crystal; symmetry; case; method; result
AgAl4; R-3m; -; HSE06; lowest zone-centre optic mode frequency (negative when imaginary) 72.85 1/cm
silver(I) fluoride (AgF); P6_3/mmc; biaxially strained by +2.4% in the (0001) plane; PBEsol; lowest zone-centre optic mode frequency (negative when imaginary) 50.33 1/cm
CsScS2; R3m; -; LDA; average volume per atom 24.2 Å^3/atom
MgAg2SiS4; Pmn2_1; -; PBEsol; CBM effective mass 0.22 m_e
Sn3SeS5; R3; -; HSE06+D3(BJ); CBM effective mass 0.36 m_e
TaW3Rh2; Cmmm; -; HSE06; calculated E_g 0.00 eV
TiCu2Ga; F-43m; -; r²SCAN; "a-axis lattice constant 5.980 angstrom; crystal density 7.601 g/cc; ⟨d_NN⟩ 2.589 angstrom"
InAl3As3N; Pm; -; r²SCAN; density of states N(E) averaged over approximately E_F ± 0.2 eV 0.071 states/eV per atom
ZrSi2C3; Pmm2; -; r²SCAN; CBM effective mass 0.37 m_e
NaRa2O6Br; Fm-3m; -; PBEsol; "Hill shear modulus 46.15 GPa; Hill Young's modulus E_H 117.2 GPa; stiffness matrix element C11 139.9 GPa; stiffness matrix element C12 57.52 GPa; stiffness matrix element C44 49.79 GPa"
Mg3Pt6Co2Ni; C2/m; -; r²SCAN; calculated E_g 0.00 eV
Ba2OsO6; P-3m1; -; PBEsol; formation energy per atom -2.03 eV atom⁻¹